| compound | case | functional | remark | result |
|---|---|---|---|---|
| Si(CH3)(OC(CH3)(CHC(CH3)(O))) adsorbed on Co(0001) | - | rev-vdW-DF2 | - | longest carbon-carbon bond length in the adsorbate 1.51 Å |
| gaseous isopropoxodimethylaluminium dimer ([AlMe2(OiPr)]2) | C atom (bonded to 3 H and Al; one of 4 alike), gas phase, single molecule | RPBE ΔSCF on r2SCAN+rVV10 geometries | its lab check passed, but lacked some of these elements | C 1s XPS binding energy on the vacuum scale with single-line experimental calibration 288.90 eV; C 1s CLS relative to C coordinated to 4 H in an isolated CH4 molecule -1.94 eV |
| polar Pca2₁ Hf0.5Zr0.5O2 with anion-site N at 3.12% and charge-compensating O vacancies at 1.56% of the O sites | mechanically free, single Hf16Zr16O61N2 SQS, monodomain, long axis as 1, polarization as 3, sign of P taken from the fluorite reference | r2SCAN+rVV10 | not checked against measurements | piezoelectric stress constant e33 -1.16 C/m²; piezoelectric stress constant e31 -1.31 C/m²; piezoelectric stress constant e32 -1.45 C/m²; piezoelectric stress constant e15 -0.17 C/m²; piezoelectric stress constant e24 0.66 C/m² |
| fcc Rh(100) with an O coverage of 4.3 atoms/nm², randomly deposited and annealed | sample-averaged (N = 2), 116 Å² surface area per cell | PBEsol + Boltzmann transport | the same calculation in r2SCAN missed its lab check; the samples are probably one ordered structure | diffuse scattering fraction 1 - p (0 for specular scattering) 0.947; resistivity increase due to surface scattering times film thickness, per surface, for thick films 6.35 μΩ cm nm |